Q: What does HSE06 give for zinc-blende CuCl (F-43m)?
A: The calculated minimum direct band gap is 2.35 eV, the calculated density is 4.07 g/cc and the energy relative to competing phases is -101 meV per atom.
When it is measured, the band gap is 3.5 eV (direct, approximate) and the density is 4.14 g/cm³ (nantokite, measured specific gravity).

Task: estimate the PBE result for orthorhombic distrontium silicide (Pnma).
Answer: calculated minimum direct band gap 0.36 eV

Q: What does PBE give for monoclinic Y₃BiTe₆ (Pm)?
A: The calculated minimum direct band gap is 1.26 eV.

Q: What does HSE06 give for monoclinic LuSc₃S₆ (C2/m)?
A: The calculated minimum direct band gap is 2.58 eV.

Q: What does r²SCAN give for Rb2Li2SnO4 (C2/m)?
A: The calculated minimum direct band gap is 3.63 eV.

Task: estimate the HSE06 result for rhombohedral Li₇N₂Cl (R3m).
Answer: calculated minimum direct band gap 2.68 eV

Task: estimate the HSE06 result for monoclinic KLi₂(OH)₃ (P2₁/m).
Answer: calculated minimum direct band gap 6.62 eV

Q: What does HSE06 give for tetragonal SnBr₂F₂ (I4/mmm)?
A: The calculated minimum direct band gap is 2.79 eV.

Q: What does HSE06 give for Th3P4-type Ti3N4 (I-43d)?
A: The calculated minimum direct band gap is 1.05 eV.

Q: What does HSEsol give for triclinic BaZnGe₂Se₆ (P1)?
A: The calculated minimum direct band gap is 2.70 eV, the calculated density is 5.22 g/cc and the energy relative to competing phases is 12 meV per atom.

Q: What does r2SCAN+rVV10 give for orthorhombic Cs₂PbSn (Pnn2)?
A: The calculated minimum direct band gap is 1.18 eV.

Task: estimate the HSE06 result for Ag2SnTe2Se (Cm).
Answer: calculated minimum direct band gap 0.24 eV, calculated density 5.81 g/cc and energy relative to competing phases 5 meV per atom